{"compound": "bare (110)-oriented RuO₂ surface", "system": "ordered monolayer of the phosphonic acid C4H11O3P (R-PO(OH)2 → RPO3H* + H*, R = butyl, H* on a surface anion), coverage 3.4 molecules nm⁻², 2 per surface cell", "method": "r2SCAN+rVV10 on rev-vdW-DF2 geometries", "remark": "this kind of calculation missed its lab check; r2SCAN+rVV10's magnetism here may be an artefact; such changes were mostly too negative; a proton has passed between the heads, so the equation gives their average form; without spin, though the layer may be magnetic", "change in work function on coating [eV]": -0.48}